First-principles data

With r²SCAN-D4//ωB97X-D3(BJ), we obtain for the gas-phase dissociative electron attachment e⁻ + Al(OH)(Me-amd)2 → Al(OH)(Me-amd)⁻ + Me-amd (Me-amd: N,N'-dimethylacetamidinato) (remark: not checked against measurements) a thermochemical threshold energy at 0 K of 4.08 eV.